## thermal Ru ALD (precursor: Ru(DMPD)2, reactant gas: HCOOH, substrate: Ru(101̄5)), doses: 10 Pa for 2 s then 100 Pa for 10 s, with 5 s purges, dmpd: 2,4-dimethylpentadienyl
a mean-field microkinetic model on optB88-vdW//rev-vdW-DF2 (worse than guessing on published processes) results
remark: this model missed its lab check; every site acts as a step edge in the model; the precursor already loosens a ligand as it lands; the model has no sink for the precursor's carbon, so any that stays limits growth; no growth of Ru; that may be false, as this functional puts deposition too far uphill
net Ru GPC at 100 °C: 0.00 atoms/nm²